Simulation summary

We ran r2SCAN ΔSCF on r2SCAN+rVV10 geometries on a surface Rh atom (bonded to 9 Rh, and to Mo of the adsorbate; 0.1 Å below the adsorbate-free surface's top heavy atom) beside the adsorbed product of the step MoCl5 → MoCl4* + Cl* on clean Rh(111) surface (coverage 1.01 per nm²) (remark: its lab check passed, but had no case like this; the product may have lower forms) and found that its E_B(Rh 3d5/2) (E_F = 0, calibrated to one experimental line) is 307.30 eV, its Rh 3d5/2 binding energy shift relative to the substrate peak is 0.08 eV, its Rh 3d5/2 initial-state shift vs. the substrate line is -0.13 eV and its final-state (screening) contribution to the Rh 3d5/2 binding energy shift from the substrate line is 0.21 eV.